DFT results

bare Ni(111), ordered monolayer of the thiol C6HF5S (R-SH → RS* + ½ H2, R = pentafluorophenyl), 2.75 molecules per nm², 1 per cell / optB88-vdW on rev-vdW-DF2 geometries (remark: not checked against measurements; uncertain by about 0.2 μB; a lower structure may have been missed) / change in the ferromagnetic slab's spin moment on coating: -0.8 μB per molecule
bare Co(0001), ordered monolayer of the carboxylic acid C11H5F17O2 (R-COOH → RCOO* + ½ H2, R = 1H,1H,2H,2H-perfluorodecyl), 2.72 molecules per nm², 1 per cell / r2SCAN+rVV10 on rev-vdW-DF2 geometries (remark: not checked against measurements; uncertain by about 0.2 μB) / change in the ferromagnetic slab's spin moment on coating: 0.7 μB per molecule